SrCuTaS4 in #11, copper-site palladium (Pd_Cu), 1/4 substitution; BLYP (remark: doubtful: it includes the strain energy of another functional's geometry); substitution energy: 0.49 eV